Computed values

When In4Al2S9 (P21) is calculated with r2SCAN+rVV10, the compression modulus is 33 GPa. We ran rev-vdW-DF2 on β-BiKS2 and found that its ΔE_f is -0.9 eV atom⁻¹. When Li2O4Te (tetragonal, distorted inverse spinel, P4122) is measured, the density is 4.48 g/cm³ (measured density). When Li2O4Te (P2_1/c) is calculated with r2SCAN+rVV10, the density ρ is 4.73 g/cm³, the energy above the convex hull of competing phases is 16 meV/atom and the cohesive energy (E_coh) is 4.16 eV atom⁻¹. When B2Rh2Sr (Fddd) is calculated with r²SCAN, the net spin moment is 0.0 μB/atom. When Se2Si (P4_2/nmc) is calculated with the study of doping limits (r2SCAN+rVV10, against HSE06's band edges), the Fermi-level limit for hole doping, measured upward from the top of the valence band is -1.20 eV and the n-type Fermi-level limit below E_C is -0.64 eV. When the (101) In12Mg2PSn10Te23 surface (Imm2) is calculated with r2SCAN+rVV10, the surface energy σ is 0.4 J/m^2. We ran r²SCAN on the (10-10) Be3N3Ta surface (P-6m2) (remark: may be polar) and found that its surface energy σ is 2.6 J/m^2. When AgRhS2 (R3m) is calculated with r2SCAN+rVV10, the net spin moment is 0.0 μB/atom. When ISbSe2Sn (P321) is calculated with r2SCAN+rVV10, the density ρ is 5.53 g/cm³, the energy above the convex hull of competing phases is 57 meV/atom and the cohesive energy (E_coh) is 2.98 eV atom⁻¹. When Ti4Pt2C2N (P-3m1) is calculated with GGA-PBEsol, the ΔE_f is -1.1 eV atom⁻¹. When the (111) Fe5Pd3 surface (C2/m) is calculated with r²SCAN, the E_vac − E_F is 4.6 eV. When Nb2PSe2 (R-3m) is calculated with r²SCAN, the compression modulus is 39 GPa.